[transition-state theory on r2SCAN+rVV10] clean Si(001)-2×1, reaction PH3(g) → PH2* + H* (dissociative adsorption) at neighbouring atoms of two dimers in one row (bare Si and bare Si), 2.36 nm² cell (remark: this method missed its lab check on barriers; the path was followed in a higher electronic state): lg(k/s⁻¹), adsorbed state → TS, at 400 °C = 10.0, lg(k/s⁻¹), adsorbed state → TS, at 600 °C = 10.6, lg(k/s⁻¹), adsorbed state → TS, at 800 °C = 10.9, lg(k/s⁻¹), adsorbed state → TS, at 1000 °C = 11.2